When Co impurity in diniobium nitride (Nb$_2$N) (space group P$\bar{3}$1m, #162) (Δμ$_i$ ≤ 0 and vacancy E$_f$ ≥ 0 as the only bounds on the rich limits, no limits from other compounds) is calculated with PBEsol on r2SCAN geometries (remark: the same calculation in r2SCAN missed its lab check; this route is in doubt), the equilibrium activation energy of diffusion by Nb vacancies, from its most stable site (Nb-rich) is 5.51 eV and the equilibrium activation energy of diffusion by Nb vacancies, from its most stable site (N-rich) is 3.90 eV.
We ran r²SCAN on Co impurity in niobium carbide (NbC) (space group Fm$\bar{3}$m, #225) (Δμ$_i$ ≤ 0 and vacancy E$_f$ ≥ 0 as the only bounds on the rich limits, no limits from other compounds) (remark: this method missed its lab check; this route is in doubt) and found that its equilibrium activation energy of diffusion by Nb vacancies, from its most stable site (Nb-rich) is 6.93 eV, its equilibrium activation energy of diffusion by C vacancies, from its most stable site (Nb-rich) is 2.84 eV, its equilibrium activation energy of diffusion by Nb vacancies, from its most stable site (C-rich) is 6.87 eV and its equilibrium activation energy of diffusion by C vacancies, from its most stable site (C-rich) is 3.03 eV.